crystal; space group; case; theory; remark; ΔH_f [eV per atom]
Hf3S3Se2Te; Cm, #8; sheet, 1-layer-thick film; r2SCAN-L; doubtful: it includes the strain energy of another functional's geometry; -1.52
WTaSi4; P4/mmm, #123; -; SOGGA; -; -0.59
Mo3Ti5; P4/mmm, #123; -; DFT (LDA); doubtful: it includes the strain energy of another functional's geometry; -0.06
SnSc4C2Se; P-6m2, #187; -; DFT (PBEsol); -; -0.99
NiRhY3; P2_1/m, #11; -; r2SCAN+rVV10; -; -0.52
Cd2K2F2Br3Cl; Pm, #6; -; hybrid DFT (HSE06); -; -1.82
InPd3NiGd; R3m, #160; -; DFT (r2SCAN); -; -0.60
Ga2In2PSb3; P3m1, #156; -; DFT (r2SCAN); -; -0.23
Al2MgSrSi2; P-3m1, #164; -; DFT (r2SCAN); -; -0.22
Pt3Pd3Cr2; Fmmm, #69; -; r2SCAN-L; doubtful: it includes the strain energy of another functional's geometry; -0.15
Au2CsP; Cmcm, #63; -; hybrid DFT (HSE06); -; -0.48
MoCu2Br6; R-3, #148; sheet, 1-layer-thick film; TM; doubtful: it includes the strain energy of another functional's geometry; -0.49
Sn2VSe6; P-31m, #162; -; DFT (PBEsol); doubtful: it includes the strain energy of another functional's geometry; -0.41
TaIr3; R-3m; -; DFT (LDA); doubtful: it includes the strain energy of another functional's geometry; -0.70
In2Ga6As2Bi3Sb3; C2, #5; -; DFT (r2SCAN); -; -0.16
Mo4Ta3; I4/mmm, #139; -; optB88-vdW; doubtful: it includes the strain energy of another functional's geometry; -0.19
AlPS4; C2/m, #12; -; r2SCAN+D4; doubtful: it includes the strain energy of another functional's geometry; -0.75
TaCuRb2Se4; Fddd, #70; -; hybrid DFT (HSE06); -; -1.11
GaY4LaSe4; Cm, #8; -; DFT (PBEsol); -; -1.67
CuCa2F8; C2/m, #12; -; DFT (r2SCAN); -; -2.88
Ca2CdBi2; Cmc21; -; DFT (r2SCAN); -; -0.81
SrInClBr2; P21/m; -; PET-OMAD-S (machine-learned potential); -; -1.70
Ga2Pt7Ba3; C2/m, #12; -; SOGGA; doubtful: it includes the strain energy of another functional's geometry; -0.75
Cu2Ni3Co; P-3m1, #164; -; DFT (r2SCAN); -; 0.04